Calculated properties

Crystal & Case & Functional & Remark & Smallest eigenvalue of the static dielectric tensor & Second-largest eigenvalue of the total (electronic + ionic) dielectric tensor & Largest principal zero-frequency dielectric constant \\
\hline
a (101) superlattice of rutile TiO2 and ZrO2 & 1 and 1 cation planes in turn, stress-free, space group Pc, the ideal rutile cell's axes, single domain at 0 K and fixed strain & DFT-LDA & the same calculation in r2SCAN+rVV10 missed its lab check; the cell is polar, so this may be a frozen ferroelectric's response; undoped rutile TiO2 comes out much too soft & 49.0 & 64.0 & 65.4 \\
anatase TiO$_{2}$ co-doped with 1 Al on Ti and 1 Cl on O sites per 8 formula units & most stable ordering identified (P1), optimized at zero stress, undistorted anatase axes labeled so that a ≤ b, single-domain state at 0 K and fixed strain & DFT (PBEsol) & the same calculation in r2SCAN+rVV10 missed its lab check; the cell is polar, so this may be a frozen ferroelectric's response & 24.9 & 41.3 & 68.3 \\
Ruddlesden-Popper Ba3Zr2O7 & (001) film at +2% biaxial strain, space group Cmcm, the ideal Ruddlesden-Popper cell's axes a ≤ b, single domain at 0 K and fixed strain & DFT (PBEsol) & not checked against measurements & 22.8 & 70.1 & 180 \\
anatase TiO$_{2}$:Lu (2 Lu replacing Ti, 1 O vacancy, 16-formula-unit cell) & most stable ordering identified (P1), optimized at zero stress, undistorted anatase axes labeled so that a ≤ b, single-domain state at 0 K and fixed strain & DFT (PBEsol) & the same calculation in r2SCAN+rVV10 missed its lab check; functionals disagree on whether it's polar; the cell is polar, so this may be a frozen ferroelectric's response & 24.1 & 53.1 & 69.5 \\